Computed values

Q: What does DFT-r2SCAN give for a Si vacancy with added H near the interface of HfSiO4 on Si(001) (3.1 Å into the Si from interface 1, the upper (001) face of Si against HfSiO4) (remark: one site in one model; includes a wider rearrangement of the stack; the defect moves or rebonds away from this site; not checked against measurements)?
A: The passivation reaction energy ΔEr (products minus reactants, H2 molecules as the atom reservoir, EF at mid-gap of Si) is 0.32 eV.

Task: estimate the DFT-r2SCAN result for an interfacial Al dangling bond backed by three N, with H added, in Si3N4 on the polar faces of Al0.25Ga0.75N (in Al0.25Ga0.75N, 0.7 Å from the metal-polar Al0.25Ga0.75N(0001)/Si3N4 interface (no. 1)) (remark: one site in one model; a lower structure may be missing; not checked against measurements).
Answer: ΔE_rxn for passivation at EF = (EC + EV)/2 of Al0.25Ga0.75N (molecular H2 reservoir, negative = exothermic) -0.24 eV

Task: estimate the DFT-HSE06 result for substitutional B on the Si site with added H near the HfO2/Si(001) interface (in the silicon, 8.6 Å away from interface 1 with HfO2, top (001) face) (remark: one site in one model; not checked against measurements).
Answer: passivation reaction energy ΔEr (products minus reactants, H2 molecules as the atom reservoir, EF at mid-gap of Si) 0.49 eV

Q: What does DFT-HSE06 give for a Ga vacancy with added 2 H near the interface of pseudomorphic Al0.25Ga0.75N on GaN(0001) (4.2 Å into the Al0.25Ga0.75N from interface 1, the Ga face, (0001), of GaN against Al0.25Ga0.75N) (remark: one site in one model; not checked against measurements)?
A: The ΔE_rxn for passivation at EF = (EC + EV)/2 of GaN (molecular H2 reservoir, negative = exothermic) is -5.25 eV.

Q: What does HISS give for As on Ga's site with added H near the interface of Al2O3 on cation-terminated In0.5Ga0.5As(001) (0.6 Å into In0.5Ga0.5As from interface 1 (cation-terminated top (001) face of In0.5Ga0.5As, in contact with Al2O3)) (remark: one site in one model; the passivant doesn't stay bonded at the defect; includes a wider rearrangement of the stack; not checked against measurements)?
A: The ΔE_rxn for passivation at EF = (EC + EV)/2 of In0.5Ga0.5As (molecular H2 reservoir, negative = exothermic) is -0.19 eV.

Task: estimate the HISS result for Fe_In + H near the interface of amorphous HfO2 on amorphous In2O3 (in the amorphous In2O3, 3.0 Å away from interface 1) (remark: one site in one model; includes a wider rearrangement of the stack; not checked against measurements).
Answer: reaction energy of passivation with H2 as the atomic reservoir, EF at midgap of amorphous In2O3 (negative if exothermic) -2.65 eV

Q: What does DFT-HSE06 give for N on Si's site with added H near the interface of nitrided SiO2 on Si(001) (at a depth of 2.6 Å in the Si from interface 1) (remark: one site in one model; includes a wider rearrangement of the stack; the passivant doesn't stay bonded at the defect; not checked against measurements)?
A: The passivation reaction energy ΔEr (products minus reactants, H2 molecules as the atom reservoir, EF at mid-gap of Si) is -1.48 eV.

Task: estimate the DFT-HSE06 result for a Si vacancy with added 3 H near the interface of pseudomorphic Si0.75Ge0.25 on Si(001) (at a depth of 3.4 Å in the Si from interface 1) (remark: one site in one model; a nearby site is lower; a lower state of another sort isn't counted; not checked against measurements).
Answer: ΔE_rxn for passivation at EF = (EC + EV)/2 of Si0.75Ge0.25 (molecular H2 reservoir, negative = exothermic) -2.31 eV

Q: What does HISS give for an O vacancy with added H near the interface of SiO2 on the polar faces of 4H-SiC (2.6 Å into a-SiO2 from interface 1, SiO2/4H-SiC(0001) (Si face)) (remark: one site in one model; the passivant doesn't stay bonded at the defect; not checked against measurements)?
A: The reaction energy of defect passivation against molecular H2, with the Fermi level half the band gap above the 4H-SiC valence band edge (positive if endothermic, negative if exothermic) is -0.18 eV.

Task: estimate the HISS result for O vacancy with added H near the amorphous Al2O3/amorphous SiO2 interface (in the amorphous SiO2, 0.5 Å away from interface 1) (remark: one site in one model; an unsure charge correction; not checked against measurements).
Answer: reaction energy of passivation with H2 as the atomic reservoir, EF at midgap of amorphous Al2O3 (negative if exothermic) -1.37 eV

Q: What does HISS give for an N dangling bond (backed by three Ga) with added H near the interface of Si3N4 on the polar faces of GaN (1.0 Å into the GaN from interface 2, the N face, (000-1), of GaN against Si3N4) (remark: one site in one model; the defect moves or rebonds away from this site; a lower structure may be missing; not checked against measurements)?
A: The ΔE_rxn for passivation at EF = (EC + EV)/2 of GaN (molecular H2 reservoir, negative = exothermic) is -1.38 eV.

Q: What does DFT-HSE06 give for the H-decorated V_O near the interface between the (100) face of orthorhombic Hf0.5Zr0.5O2 and amorphous SiO2 (in the amorphous SiO2, 1.9 Å away from interface 1) (remark: one site in one model; the passivant doesn't stay bonded at the defect; not checked against measurements)?
A: The reaction energy of passivation, atoms exchanged with H2 molecules (negative if exothermic), EF at gap center of orthorhombic Hf0.5Zr0.5O2 is -1.22 eV.